1. tetragonal Hf1 Mg2 Sc3 [P4/mmm], copper substituting for magnesium (Cu(Mg)), substitution level 1/8: M11-L electronic density of states near the Fermi level (within about 0.4 eV) 0.793 states/eV per atom
2. cubic Cu3 Sb1 Se4 [P-43m], neutral antimony vacancy defect (Vac(Sb)), periodic cell with 32 atoms: r2SCAN electronic density of states near the Fermi level (within about 0.4 eV) 0.593 states/eV per atom
3. rhombohedral N5 Nb1 Ti3 Zr1 [R3m], neutral titanium vacancy defect (Vac(Ti)) (site 3 of 3), periodic cell with 40 atoms: HSE06 (remark: doubtful: the cells may differ in a second way, such as a distortion that only some of them made, so their differences needn't come from the stated change) electronic density of states near the Fermi level (within about 0.4 eV) 0.293 states/eV per atom
4. trigonal C1 Mo1 V1 [P3m1], neutral vanadium vacancy defect (Va(V)), periodic cell with 27 atoms: LDA electronic density of states near the Fermi level (within about 0.4 eV) 0.587 states/eV per atom
5. orthorhombic C1 Hf1 N3 Ti3 [Amm2], zirconium substituting for titanium (Zr(Ti)) (next to 1 C and 5 N), 16.7% Zr substitution: r²SCAN+SOC electronic density of states near the Fermi level (within about 0.4 eV) 0.341 states/eV per atom
6. orthorhombic Co1 Ti3 [Cmcm], neutral titanium vacancy defect (Vac(Ti)) (14-fold site), periodic cell with 24 atoms: HSEsol electronic density of states near the Fermi level (within about 0.4 eV) 0.811 states/eV per atom
7. Ti5InBi2 [C2/c], neutral In-on-Bi antisite, 32-atom cell: r²SCAN+SOC electronic density of states near the Fermi level (within about 0.4 eV) 0.930 states/eV per atom
8. tetragonal Mg3 Ru1 [I4/mmm], neutral ruthenium vacancy defect (Vac(Ru)), periodic cell with 32 atoms: HSE06 electronic density of states near the Fermi level (within about 0.4 eV) 0.391 states/eV per atom